1. VPd9Al2 [P4/mmm]: r2SCAN density of states at the Fermi level 0.58 per eV per atom
2. Y5MgPd6 [Immm]: r2SCAN yttrium 4d density of states at the Fermi energy per eV per yttrium atom 0.70, palladium 4d density of states at the Fermi energy per eV per palladium atom 0.16
3. C11H17NO4 [Cc]: r2SCAN+rVV10 shifted to the HSE06 gap n(0) 1.58, high-frequency dielectric constant ε∞ 2.49, index of refraction at 589 nm 1.59, long-wavelength Δn 0.104, birefringence at 589 nm 0.110, reciprocal dispersive power 60
4. Na5Hf2F13 [C2/m]: r2SCAN EFG tensor eigenvalue Vzz for Hf -8.86 ×10²¹ V/m², quadrupole asymmetry parameter for hafnium 0.40, magnitude of the Hf quadrupole coupling constant 722 MHz, highest zero-field quadrupole resonance frequency of the Hf nuclei 152 MHz
5. Fe2V4O13 [P21/c]: r2SCAN+U m*h,b 5.9 m₀, m* of holes at 5° from the a-axis 14 m₀, hole effective mass at 5° from the c* axis 28 m₀
6. Sc6Rh5Pt [Cmmm]: r2SCAN ρλ along the worst axis 16.4 ×10⁻¹⁶ Ω m²
7. CaLa2GeO6 [R-3]: r2SCAN density of states effective mass for electrons 11 m₀, effective conduction band density of states (300 K) 8.8e+20 cm⁻³, energy of the next conduction band above the lowest one 0.02 eV, hole eff. mass 1.5 m₀, m*_DOS,h 3.5 m₀, effective DOS Nv (T = 300 K) 1.7e+20 cm⁻³
8. Ca2Cu5Zn5 [Pmmm]: r2SCAN calcium 3d density of states at the Fermi energy per eV per calcium atom 0.42, copper 3d density of states at the Fermi energy per eV per copper atom 0.078, zinc 3d density of states at the Fermi energy per eV per zinc atom 0.009
9. SrY4Al5 [P4/mmm]: r2SCAN strontium 4d density of states at the Fermi energy per eV per strontium atom 0.46, yttrium 4d density of states at the Fermi energy per eV per yttrium atom 0.52, aluminum 3p density of states at the Fermi energy per eV per aluminum atom 0.21
10. Mn2TiS6 [P-3m1]: r2SCAN+rVV10 hole effective mass in the ab plane 1.6 m₀, c-axis hole mass mh,c 0.43 m₀
11. V6SnSi [Pm-3]: r2SCAN (remark: metallic, and in good metals electrons carry most of the heat) K/G 2.59, P-wave velocity VP 6.47 km/s, speed of sound (transverse waves) 3.26 km/s, average elastic wave velocity vm 3.66 km/s, Debye temperature 453 K, minimum lattice contribution to the thermal conductivity 1.3 W/(m K)
12. ZrTe [P-6m2]: r2SCAN interband ε2 at 3 eV 13, interband ε2 at 5 eV 12
13. Fe2Ir [Cmcm]: r2SCAN elastic constant C11 333 GPa, elastic constant C12 167 GPa, elastic constant C13 188 GPa, elastic constant C22 368 GPa, elastic constant C23 94.3 GPa, elastic constant C33 400 GPa
14. RbCrGeSe3 [P21/m]: r2SCAN+rVV10 me* at 16° from [101] 0.50 m₀, me*[010] 0.68 m₀, me* at 3° from [10−1] 2.3 m₀
15. Cu2CdGeSe4 [Pc]: r2SCAN shifted to the HSE06 gap calculated onset energy in excess of the band gap Eg 0.04 eV, direct absorption edge (α = 10 μm⁻¹) 1.88 eV, absorption coefficient at 589 nm from direct transitions 16 per μm, maximum theoretical PV efficiency for a 0.5-micrometer-thick absorber (direct absorption only) 28.8 %
16. MgPd4Zn2Sn [P4/mmm]: r2SCAN average volume of magnesium atoms by Bader partitioning 5.4 Å^3, average volume of palladium atoms by Bader partitioning 19.2 Å^3, average volume of zinc atoms by Bader partitioning 12.4 Å^3, average volume of tin atoms by Bader partitioning 15.9 Å^3